## α-cristobalite SiO2(101) with 4.9 single silanols per nm², reaction O-SiI3* + H2O → O-SiI2(OH)* + HI (co-reactant's ligand exchange; following O-H* + SiI4 → O-SiI3* + HI; the grafted Si is bonded to one O of the surface), 1.63 nm² cell
transition-state theory on r2SCAN+rVV10 results
remark: this method missed its lab check on barriers
log10 of the first-order rate constant in s⁻¹ for barrier crossing from the adsorbed state at 300 °C: 5.0
log10 of the first-order rate constant in s⁻¹ for barrier crossing from the adsorbed state at 400 °C: 5.9

## NH2/NH-terminated a-Si3N4 (4.3 NH2 nm⁻², 4.3 NH nm⁻²), etch step (*N)2(*NH)Si(NH2) + HF(g) + NH3(g) → (*N)(*NH)SiF(NH2) + *NH + NH3(g) (HF breaking the Si-N back bond (to *N), with NH3 as the proton's relay), at the Si atom initially coordinated to four N atoms at 1.71, 1.71, 1.81 and 1.85 Å, breaking the 1.81 Å bond, 1.16 nm² supercell
transition-state theory on rev-vdW-DF2//r2SCAN+rVV10 results
remark: r2SCAN+rVV10 missed its lab check on barriers; a lower path may exist; a proton is already shared or passed in the adsorbed state; its edge-sharing tetrahedra may be unusually reactive; one patch of a glass that a learned potential made; one site of one small amorphous model; the surface is metastable, as it has a lower form
base-10 logarithm of the first-order rate constant in s⁻¹ for reaction of the adsorbed reactant at 25 °C: -22.4
base-10 logarithm of the first-order rate constant in s⁻¹ for reaction of the adsorbed reactant at 250 °C: -6.9
base-10 logarithm of the first-order rate constant in s⁻¹ for reaction of the adsorbed reactant at 600 °C: 1.4